Simulation summary

Calculations on Al3Be2As3Te2 (space group Imm2) with GGA-PBEsol yield a ΔH_f of -0.37 eV per atom. With PBE0, we obtain for calcium magnesium platinum oxide (Ca18Mg5PtO24) (space group P1) a ΔH_f of -2.77 eV per atom. Calculations on In24Ra27RbOSe19 (space group Cm) with r²SCAN yield a ΔH_f of -1.44 eV per atom. Calculations on V16Si16As15Te (space group P4mm) with r²SCAN yield a ΔH_f of -0.44 eV per atom. With HSE, we obtain for calcium titanium oxide (CaTi2O4) (space group Cmcm) a ΔH_f of -3.14 eV per atom. With r²SCAN, we obtain for Ba2Sr4Al3Sb3O18 (space group I4/mmm) a ΔH_f of -2.76 eV per atom. Calculations on YTh2GeSi4 (space group Cmcm) with HSE yield a ΔH_f of -0.73 eV per atom. Calculations on LuZnBePO4F4 (space group Cm) with r²SCAN yield a ΔH_f of -3.09 eV per atom. With r²SCAN, we obtain for W9FeAl (space group P4/nmm) a ΔH_f of 0.00 eV per atom. With r²SCAN+rVV10, we obtain for ZrNi8InGa6 intermetallic (space group P4/mmm) a ΔH_f of -0.38 eV per atom. With r²SCAN+rVV10, we obtain for ZnGaAsTe (space group P-3m1) a ΔH_f of -0.25 eV per atom. Calculations on Rb2Si4O9 (space group P63/m) with r²SCAN yield a ΔH_f of -2.85 eV per atom. Measurements on Rb2Si4O9 (phase not stated) find a formation enthalpy of -980.8 kcal/mol (single crystal, 298 K). Calculations on BeWO4 (space group Pm-3n) with r²SCAN yield a ΔH_f of -2.48 eV per atom. Calculations on copper oxide (Cu5O6) (space group C2/m) with r²SCAN+U+rVV10 yield a ΔH_f of -0.65 eV per atom. With r²SCAN+rVV10, we obtain for barium copper tin selenide (BaCu2SnSe4) (space group P3121) a ΔH_f of -0.86 eV per atom. With r²SCAN, we obtain for niobium copper aluminum silicide (NbCuAlSi) (space group Pmmm) a ΔH_f of -0.28 eV per atom.